Computed values

tetragonal Mo4Nb2WNi [P4/mmm], +1.5% biaxial strain in the (001) plane, other dimensions held; PBE (remark: doubtful); strain energy per atom: 11.30 meV per atom
rhombohedral ordered Ge0.7Si0.3 [R3m], +1.6% biaxial strain in the (10-10) plane, other dimensions held; PBE; strain energy per atom: 6.166 meV per atom; average in-plane stress (tensile positive): 2.603 GPa
tetragonal ordered Zr0.75Hf0.25O2 [P-4m2], +1.5% biaxial strain in the (001) plane; MACE-MPA-0 (machine-learned potential); strain energy per atom: 8.293 meV per atom; average in-plane stress (tensile positive): 7.472 GPa
rhombohedral W2Hf2C3 [R-3m], +0.5% uniaxial strain along [0001]; PET-OMat-S (machine-learned potential); strain energy per atom: 0.266 meV per atom; axial stress under uniaxial loading (tensile positive): 1.402 GPa
In5PAs4 [I-4], -2% biaxial strain in the (001) plane; SevenNet-0 (machine-learned potential); strain energy per atom: 4.753 meV per atom; average in-plane stress (tensile positive): -1.351 GPa
monoclinic Al2Ga3InN6 [Cm], +1% biaxial strain in the (001) plane; PBE; strain energy per atom: 2.306 meV per atom; average in-plane stress (tensile positive): 3.046 GPa
CoNiSi4 [P4/mmm], -1.6% uniaxial strain along [100]; PET-OMAD-S (machine-learned potential); strain energy per atom: 2.165 meV per atom; axial stress under uniaxial loading (tensile positive): -3.395 GPa
monoclinic Sb2AsPO10 [C2], -0.75% uniaxial strain along [001]; PET-OMAD-S (machine-learned potential); strain energy per atom: 0.495 meV per atom; axial stress under uniaxial loading (tensile positive): -1.615 GPa
monoclinic SnZnO3 [C2/m], +1.2% uniaxial strain along [010]; MACE-MPA-0+D3(BJ) (machine-learned potential); strain energy per atom: 1.091 meV per atom; axial stress under uniaxial loading (tensile positive): 2.333 GPa
trigonal InY2N3 [P-3m1], +2% uniaxial strain along [0001]; PBE; strain energy per atom: 4.687 meV per atom; axial stress under uniaxial loading (tensile positive): 5.521 GPa
tetragonal HfO2 [P4_2/nmc], -1% biaxial strain in the (001) plane; PBE; strain energy per atom: 4.336 meV per atom; average in-plane stress (tensile positive): -5.902 GPa
SnSi2CGe2 [Imm2], +1% biaxial strain in the (001) plane; MACE-MPA-0 (machine-learned potential) (remark: doubtful: it relaxed to a cell whose proportions differ from the given one's by over 8%); strain energy per atom: 0.923 meV per atom; average in-plane stress (tensile positive): 0.753 GPa
orthorhombic W3V [Cmmm], +2.4% biaxial strain in the (010) plane, other dimensions held; PET-OMAD-S (machine-learned potential); strain energy per atom: 30.10 meV per atom; average in-plane stress (tensile positive): 12.65 GPa
orthorhombic ordered Sn0.2Si0.3Ge0.5 [Imm2], +2% biaxial strain in the (001) plane, other dimensions held; GFN1-xTB (tight binding); strain energy per atom: 9.227 meV per atom; average in-plane stress (tensile positive): 2.818 GPa
rhombohedral BiNaS2 [R-3m], +0.8% biaxial strain in the (0001) plane; PET-MAD-S 1.6 (machine-learned potential); strain energy per atom: 0.894 meV per atom; average in-plane stress (tensile positive): 0.737 GPa
orthorhombic Co2SrO3 [Cmmm], +1.6% biaxial strain in the (010) plane, other dimensions held; CHGNet 0.3.0 (machine-learned potential) (remark: doubtful: it relaxed to a cell whose proportions differ from the given one's by over 8%); strain energy per atom: 2.083 meV per atom; average in-plane stress (tensile positive): 1.241 GPa
tetragonal SnSrLi2S4 [I-42m], +2.4% uniaxial strain along [100], other dimensions held; CHGNet 0.3.0 (machine-learned potential); strain energy per atom: 2.023 meV per atom; axial stress under uniaxial loading (tensile positive): 1.131 GPa
SnGe2Si5 [P3m1], +1.6% biaxial strain in the (0001) plane, other dimensions held; GFN1-xTB (tight binding); strain energy per atom: 6.030 meV per atom; average in-plane stress (tensile positive): 2.504 GPa
monoclinic GaInScN3 [Cm], -1.6% biaxial strain in the (100) plane; PET-OMAD-S (machine-learned potential); strain energy per atom: 5.215 meV per atom; average in-plane stress (tensile positive): -3.905 GPa
B31 NiSi, -0.8% biaxial strain in the (001) plane; PBEsol; strain energy per atom: 1.673 meV per atom; average in-plane stress (tensile positive): -2.638 GPa
Sb2Se3, freestanding sheet, +1% uniaxial strain along a shortest lattice vector; PET-MAD-S 1.6+D3(BJ) (machine-learned potential); strain energy per atom: 0.472 meV per atom; uniaxial membrane stress (negative in compression): 0.411 N/m
rhombohedral ordered Sn0.75Si0.25O2 [R-3], +3% uniaxial strain along [11-20]; r²SCAN; strain energy per atom: 9.076 meV per atom; axial stress under uniaxial loading (tensile positive): 9.682 GPa
corundum-type Ti2O3 [R-3c], +1% biaxial strain in the (10-10) plane; PBE; strain energy per atom: 2.036 meV per atom; average in-plane stress (tensile positive): 3.254 GPa
tetragonal ordered Sr0.5Ca0.5TiO3 [I-42m], -1.2% biaxial strain in the (001) plane; rigid-ion Morse (force field); strain energy per atom: 2.753 meV per atom; average in-plane stress (tensile positive): -3.180 GPa